{"formula": "a-InGaZnO₄ obtained at a quenching rate of 3 K ps⁻¹", "case": "O atom (bonded to 2 In and 2 Ga; 3.59 Å from the defect) at interstitial H (charge -1; as H on metal; nearest metals Ga at 1.7 Å, Zn at 1.9 Å, Ga at 2.4 Å, Ga at 2.6 Å and Ga at 3.2 Å)", "xc": "LAK on r²SCAN geometries", "remark": "such values missed their lab check; a learned potential made the glass; usually not the lowest form at this charge", "quadrupole coupling C_Q of ¹⁷O [MHz]": -3.56}